DFT results

RPBE//r2SCAN+rVV10 run on H/Si(001)-(2×1), H-covered everywhere but the reaction site, reaction Si3H8(g) → Si2H5* + SiH3* (dissociative adsorption) at the two atoms of one dimer (bare Si and bare Si), 2.36 nm² cell (remark: not checked against measurements) finished: E_ads of the unreacted molecule (negative = bound) = 0.19 eV, E(product) − E(separated reactants) = -1.72 eV